{"compound": "MgF2", "space_group": "P4_2/m", "method": "GGA-PBE", "magnetic moment [μ_B/atom]": 0.0}
{"compound": "Mn2ScTaO6", "space_group": "R3", "method": "r²SCAN", "magnetic moment [μ_B/atom]": 0.0}